Rh2O3(II)-type In₂O₃, +2.4% shear strain between [001] and [010] by r2SCAN -> electron effective mass m* 0.17 m₀ [lab value: unstrained In2O3 (Ia-3): electron mass 0.3 m_e (crystalline)]